Simulation summary

When one HF molecule in OSG (SiCOH) with one methyl group per three Si atoms (modeled as Si30C10O55H30) (one amorphous cell, at the diffusion path's bottleneck, nearest atom 2.55 Å from its center in the gas-free matrix, minimum penetrant–matrix distance H–O 2.01 Å) is calculated with rev-vdW-DF2 on r2SCAN+rVV10 geometries (remark: not checked against measurements; the glass is a bond-switching model; a lower path may be missing), the gas permeation barrier, taken as the maximum insertion energy along the easiest path through the glass with respect to the free gas is -0.12 eV and the activation energy for diffusion, from the most stable site to the top of the easiest path through the glass is 0.41 eV.
We ran PBEsol + Boltzmann transport with a constant mean free path on YPt2 (Fd-3m) (r²SCAN geometry) (remark: the same calculation in r2SCAN missed its lab check) and found that its normal Hall coefficient at 295 K (low field, negative for n-type conduction) is 2.62 ×10⁻¹⁰ m³/C.
When the reaction SiI* → I* + Si* on Si-terminated IrSi(011) (axes b < a < c) is calculated with r2SCAN+rVV10//rev-vdW-DF2 (remark: not checked against measurements; an adsorbate has partly split), the reaction energy with each species adsorbed separately is -0.24 eV.
We ran transition-state theory on optB88-vdW//r2SCAN+rVV10 on the reaction [C2H2O2]H* + RuO4 → [C2H2O2]ORuO2(OH)* at a full inhibitor layer of acetic acid (bound by AcOH → C2H3O2* + ½ H2; 6.7 per nm²) on bare Cu(111) slab (in-plane cell area 1.48 nm², pressure of the gas 10 Pa) (remark: not checked against measurements; from a constrained structure, not a true saddle; the adsorbed precursor is ionized, so this holds only at about one per cell; with estimated vibrations) and found that its Arrhenius activation energy for reaction from the adsorbed state (250 °C) is 0.32 eV, its log10 of the first-order rate constant for reaction of the adsorbed species, in s⁻¹, at 250 °C is 8.5 and its log10 of the forward rate per site in s⁻¹ at 250 °C, ignoring the reverse reaction is 4.0.
When pseudomorphic Pd/Ir(111) is calculated with r2SCAN+rVV10 (remark: this method missed its lab check on wetting; this method wrongly makes the bulk metal magnetic), the energy per atom to add ML 1, referenced to strain-free bulk metal (negative if wetting) is -0.32 eV, the layer 2 addition energy per atom, relative to the equilibrium bulk metal is -0.06 eV, the layer 3 addition energy per atom, relative to the equilibrium bulk metal is 0.05 eV and the difference in surface energy between the 1 ML-covered and clean substrate, film atoms referenced to the bulk metal is -0.81 J m⁻².
When gaseous Zr(OiPr) (name: isopropoxozirconium) is calculated with CCSD(T)//ωB97X-D3(BJ) (remark: not checked against measurements), the vertical ionization energy is 6.07 eV, the adiabatic ionization energy is 6.01 eV, the vertical electron affinity is 0.21 eV, the adiabatic electron affinity E_ea is 0.33 eV and the VDE of the anion is 0.47 eV.
We ran ωB97X-D3(BJ) on gaseous PdCp(OH)⁻ (doublet, anion of: (cyclopentadienyl)(hydroxo)palladium) and found that its Hirshfeld charge on Pd is 0.40 e, its sum of Hirshfeld atomic charges over the C5H5 ligand is -0.83 e, its OH group charge (Hirshfeld) is -0.56 e, its Pd Hirshfeld spin population is 0.74, its Hirshfeld spin population on the Cp ligand is 0.17 and its Hirshfeld spin population of the OH ligand is 0.10.
We ran r2SCAN on a C_Si-C_N pair in β-silicon nitride (charge +2, C1 but nearly Cs symmetry, local vibrational mode: the highest of 3, shared by the defect's C and C) and found that its Δω_harm (¹²C→¹³C at both defect C atoms) is -42.8 cm-1.
We ran ωB97M-V//ωB97X-D3(BJ) on the gas-phase dissociative ionization e⁻ + MoCl2(NMe2) → MoCl(NMe2)⁺ + Cl + 2 e⁻ (remark: not checked against measurements) and found that its E_th (thermochemical, 0 K) is 11.24 eV.
We ran r2SCAN on an Y_Zn center in ZnInGaO4 (indium gallium zinc oxide) (R3m) (ordered approximant, net defect charge +1 e) and found that its distance between Y and its nearest O neighbour is 2.13 Å, its Y–O stretching force constant for the nearest O atom is 9.6 eV/Å², its interatomic distance r between Y and its 2nd–4th closest O atoms is 2.15 Å, its Y–O stretching force constant for the 2nd to 4th nearest O atoms is 9.4 eV/Å², its Y–O distance (5th nearest O atom) is 2.40 Å and its k_stretch(Y–O) for the 5th nearest O is 1.8 eV/Å².
We ran scalar-relativistic r2SCAN on an isolated system of one neutral fluorine atom and one neutral rubidium atom (spin-polarized (unrestricted), lowest state found) and found that its net number of unpaired electrons at 0.45 Å is 0.00, its net number of unpaired electrons at 0.5 Å is 0.00, its net number of unpaired electrons at 0.6 Å is 0.00, its net number of unpaired electrons at 0.7 Å is 0.00, its net number of unpaired electrons at 0.8 Å is 0.00 and its net number of unpaired electrons at 0.9 Å is 0.00.
When Cl on O's site next to a vacancy of O in monoclinic ZrO2 (P21/c) (charge -2, spin 1/2, on the O site with 4 Zr at a mean 2.21 Å and the O site with 3 Zr at a mean 2.09 Å, about C1 symmetry, nucleus: Zr with 6 O at 2.06 to 2.26 Å, 3.47 Å from the atom with the most spin) is calculated with HSE06 (remark: hardly checked against measurements for such a metal; much of the isotropic part may be the PAW potential's error; the isotropic part is numerically unsure by about 3 MHz; the orbital term is left out, and may be large; the isotropic part lacks core polarization), the ⁹¹Zr isotropic hyperfine coupling constant is -14.3 MHz.
When the reaction Ti(N(CH3)2)2(NH)Cl2* → Ti(N(CH3)2)2(NH)Cl* + Cl* on N/Ti-terminated TiN(100) is calculated with optB88-vdW//rev-vdW-DF2 (remark: the same calculation in rev-vdW-DF2 missed its lab check), the activation energy (E_a) relative to the adsorbed reactant state is 0.56 eV.
When the surface reaction CHCCCH_ads → CHCCC_ads + H_ads on single-crystal Mo(321) is calculated with harmonic transition-state theory on rev-vdW-DF2 (remark: this method missed its lab check on barriers), the lg(k_fwd/s⁻¹) at 200 °C is 8.0, the lg(k_fwd/s⁻¹) at 300 °C is 8.9, the lg(k_fwd/s⁻¹) at 400 °C is 9.5, the common logarithm of the rate constant of the back reaction in s⁻¹ per site, at 300 °C and unit coverages is 4.6 and the log10 of the reaction probability per incident gas molecule at 300 °C is 0.0.
When gaseous PdCp(allyl)⁻ (doublet, rearranged, anion of: (allyl)(cyclopentadienyl)palladium) is calculated with ωB97X-D3(BJ), the Pd-C distance (min.) is 2.128 Å.
We ran r2SCAN + Boltzmann transport with a constant relaxation time on Li2AgAl (F-43m) (r²SCAN geometry) (remark: this method missed its lab check on Hall coefficients for a constant mean free path) and found that its normal Hall coefficient at 295 K (low field, negative for n-type conduction) is 0.738 ×10⁻¹⁰ m³/C.